Computed values

wurtzite GaN in P63mc, F on N's site, charge 0, C1 symmetry
functional: HSE06 at r²SCAN's lattice
interatomic distance d_F–Ga from the defect F, averaged over 2 adjacent Ga atoms: 1.944 Å